Computed values

r²SCAN+rVV10 gives Ca2RbAs5 (space group Cmc21, No. 36) a modulus of rigidity (G) of 22 GPa and an elastic modulus (E) of 56 GPa.

r²SCAN+rVV10 predicts that IrMnY (space group Pnma, No. 62) has a modulus of rigidity (G) of 46 GPa and an elastic modulus (E) of 121 GPa.

r2SCAN gives Y3C (space group Immm, No. 71) a modulus of rigidity (G) of 38 GPa and an elastic modulus (E) of 94 GPa.

r2SCAN predicts that Hf7Se (space group Fm-3m, No. 225) has a modulus of rigidity (G) of 46 GPa and an elastic modulus (E) of 121 GPa.

r2SCAN predicts that NiMo2WB3 (space group Cmcm, No. 63) has a modulus of rigidity (G) of 205 GPa and an elastic modulus (E) of 510 GPa.

r²SCAN+rVV10 gives FeC3O3S (space group P-1, No. 2) a modulus of rigidity (G) of 5 GPa and an elastic modulus (E) of 14 GPa.

r2SCAN predicts that Nb3GeC (space group Cmcm, No. 63) has a modulus of rigidity (G) of 111 GPa and an elastic modulus (E) of 285 GPa.

r²SCAN+rVV10 gives CoTe2 (space group P-3m1, No. 164) a modulus of rigidity (G) of 25 GPa and an elastic modulus (E) of 65 GPa.

r2SCAN predicts that NiTi2B2 (space group Cmmm, No. 65) has a modulus of rigidity (G) of 151 GPa and an elastic modulus (E) of 366 GPa.

r2SCAN gives Pt40Fe15As (space group P1, No. 1) a modulus of rigidity (G) of 60 GPa and an elastic modulus (E) of 166 GPa.

r2SCAN predicts that InAu2Mg7 (space group I4/mmm, No. 139) has a modulus of rigidity (G) of 28 GPa and an elastic modulus (E) of 72 GPa.

Measurements on Ti0.5Al0.5N (alloy) find a Young's modulus of 450 GPa (film, approximate, sputtered coating, residual stress -1.5 GPa). r2SCAN predicts that TiAlN2 (space group R-3m, No. 166) has a modulus of rigidity (G) of 209 GPa and an elastic modulus (E) of 502 GPa.

r2SCAN predicts that NiZr5Ge3 (space group P63/mcm, No. 193) has a modulus of rigidity (G) of 72 GPa and an elastic modulus (E) of 183 GPa.

r2SCAN predicts that CdRe2Ti3 (space group P4/mmm, No. 123) has a modulus of rigidity (G) of 69 GPa and an elastic modulus (E) of 181 GPa.

r²SCAN+rVV10 predicts that Bi2AuNi (space group P-3m1, No. 164) has a modulus of rigidity (G) of 28 GPa and an elastic modulus (E) of 76 GPa.

r2SCAN gives Sr5Cu2O8 (space group I4/mmm) a modulus of rigidity (G) of 48 GPa and an elastic modulus (E) of 125 GPa.

r2SCAN gives Ti2SiN (space group P63/mmc) a modulus of rigidity (G) of 122 GPa and an elastic modulus (E) of 303 GPa.

r²SCAN+rVV10 gives HgAg2SiTe4 (space group I-42m, No. 121) a modulus of rigidity (G) of 14 GPa and an elastic modulus (E) of 38 GPa.

r2SCAN gives Al6Ag4Sr (space group P-6m2, No. 187) a modulus of rigidity (G) of 31 GPa and an elastic modulus (E) of 82 GPa.

r²SCAN+rVV10 predicts that SiTe (space group Cmc21, No. 36) has a modulus of rigidity (G) of 19 GPa and an elastic modulus (E) of 46 GPa.

r2SCAN gives Cu5Au6 (space group I4/mmm) a modulus of rigidity (G) of 32 GPa and an elastic modulus (E) of 89 GPa.

r2SCAN predicts that Zr2O(PO4)2 (space group Cmce) has a modulus of rigidity (G) of 66 GPa and an elastic modulus (E) of 173 GPa.

r2SCAN predicts that PdHf5Sb3 (space group P63/mcm, No. 193) has a modulus of rigidity (G) of 59 GPa and an elastic modulus (E) of 155 GPa.

r2SCAN predicts that VNb3 (space group Fm-3m, No. 225) has a modulus of rigidity (G) of 40 GPa and an elastic modulus (E) of 111 GPa.

r2SCAN predicts that Ir2Bi5O12 (space group C2/m, No. 12) has a modulus of rigidity (G) of 48 GPa and an elastic modulus (E) of 127 GPa.

r2SCAN gives GaMgF5 (space group C2221, No. 20) a modulus of rigidity (G) of 48 GPa and an elastic modulus (E) of 123 GPa.

r2SCAN gives BaCdGeTe4 (space group Ama2) a modulus of rigidity (G) of 12 GPa and an elastic modulus (E) of 30 GPa.

r2SCAN predicts that RuTcHf2 (space group Fm-3m, No. 225) has a modulus of rigidity (G) of 100 GPa and an elastic modulus (E) of 258 GPa.

r2SCAN predicts that Cu2NiO4 (space group C2/c) has a modulus of rigidity (G) of 63 GPa and an elastic modulus (E) of 168 GPa.

r2SCAN predicts that Sn4Cu4Pr3 (space group Immm, No. 71) has a modulus of rigidity (G) of 52 GPa and an elastic modulus (E) of 129 GPa.

r²SCAN+rVV10 gives A15-type V3Ge a modulus of rigidity (G) of 69 GPa and an elastic modulus (E) of 186 GPa.

r²SCAN+U predicts that CoO2 (space group Pnnm, No. 58) has a modulus of rigidity (G) of 152 GPa and an elastic modulus (E) of 378 GPa.